Calculated properties

When the band of the symmetric As-H stretch of AsH2 bonded to Si (mixed with the Si-H stretch of SiH bonded to three Si; one mode per cell) at the reacting site after the step AsH3(g) → AsH2* + H* (at two bonded surface atoms (bare Si and bare Si)) on (110)-oriented silicon with hydrogen surface termination outside the reaction site (computational cell 1.3 nm² in area) is calculated with PBEsol (remark: not checked against measurements; the product may have lower forms; rough, from few k-points), the in-plane infrared intensity Ix + Iy per cell is 160 km/mol.
We ran PBEsol on the band of the bend of OH bonded to two Al (the 4th highest in wavenumber of 4 such; one mode per cell) at the reacting site after the step O-H* + O-HfCl3* → (O)2HfCl2* + HCl (earlier: HfCl4 binds at O-H and loses Cl as HCl) on hydroxylated α-Al2O3(0001), with 15.3 bridging OH per nm² (1.4 nm² cell) (remark: not checked against measurements; the product may have lower forms; less sure, as it couples to atoms that were held; rough, from few k-points) and found that its in-plane infrared intensity Ix + Iy per cell is 240 km/mol.
We ran rev-vdW-DF2 on the band of the O-H stretch of weakly hydrogen-bonded OH bonded to Si (the lower in wavenumber of 2 such; one mode per cell) at the reacting site before the step Hf-O-H* + ZrCl4 → Hf-O-ZrCl3* + HCl (earlier: HfCl4 binds at O-H and loses Cl as HCl, then H2O replaces the grafted group's Cl with OH, releasing HCl (three times)) on SiO2(101) (α-cristobalite, 4.9 single silanols/nm²) (computational cell 1.6 nm² in area) (remark: not checked against measurements) and found that its IR band intensity per simulation cell (electric field along the surface normal) is 15 km/mol.
When the band of the bend of SiH bonded to two Ge and Si (2 modes per cell) at the reacting site before the step Si-H* + MoO2Cl2 → Si-MoO2Cl* + HCl on hydrogen-covered (100) face of Si0.5Ge0.5 (2×1 phase, one H bound to each dimer atom) (computational cell 1.2 nm² in area) is calculated with r²SCAN+rVV10 (remark: not checked against measurements; this method's intensities are noisy on Si and Ge, and weak ones by twofold or more; one random arrangement of the alloy), the IR band intensity per simulation cell (electric field along the surface normal) is 0.2 km/mol.
When the band of the antisymmetric N-H stretch of hydrogen-bonded NH2 bonded to Si (one mode per cell) on Si3N4 (amorphous, surface NH2: 4.3 nm⁻², surface NH: 4.3 nm⁻²) (computational cell 1.2 nm² in area) is calculated with rev-vdW-DF2 (remark: not checked against measurements; one small patch, and a learned potential made the glass), the IR band intensity per simulation cell (electric field along the surface normal) is 0.8 km/mol.
When the band of the Si-O stretch of O bonded to Hf and Si (mixed with the skeletal bend at Si bonded to three C and O; bend of OH bonded to two Hf; one mode per cell) at the reacting site after the step O-H* + SiMe3Cl → O-SiMe3* + HCl on hydroxylated monoclinic HfO2(-111) slab carrying 2.3 bridging and 2.3 terminal OH groups per square nanometer (computational cell 1.3 nm² in area) is calculated with r²SCAN+rVV10 (remark: not checked against measurements; the product may have lower forms), the IR band intensity per simulation cell (electric field along the surface normal) is 170 km/mol.
We ran rev-vdW-DF2 on the band of the Hf-Cl stretch of Cl bonded to Hf (the lower in wavenumber of 2 such; one mode per cell) at the reacting site after the step O-H* + HfCl4 → O-HfCl3* + HCl on Ge(100)-2×1 saturated with one OH and one H per dimer (OH groups aligned on one side of the row) (computational cell 1.3 nm² in area) (remark: not checked against measurements; the product may have lower forms) and found that its IR band intensity per simulation cell (electric field along the surface normal) is 1.3 km/mol.
We ran PBEsol on the band of the symmetric N-H stretch of weakly hydrogen-bonded NH2 bonded to Al and Hf (one mode per cell) at the reacting site after the step N-H* + Hf(NEtMe)4 → N-Hf(NEtMe)3* + HNEtMe on AlN(10-10), with one NH2 on each top Al and one H on each top N (0.9 nm² cell) (remark: not checked against measurements; the product may have lower forms; rough, from few k-points) and found that its in-plane infrared intensity Ix + Iy per cell is 140 km/mol.
We ran rev-vdW-DF2 on the band of the antisymmetric Si-C stretch of CH3 bonded to Si (mixed with the rock of CH3 bonded to Si; 2 modes per cell) at the reacting site after the step Si-H* + SiMe3(NMe2) → Si-SiMe3* + HNMe2 on 4H-SiC(0001), with one H on each top Si atom (1.0 nm² cell) (remark: not checked against measurements; the product may have lower forms) and found that its IR band intensity per simulation cell (electric field along the surface normal) is 0.0 km/mol.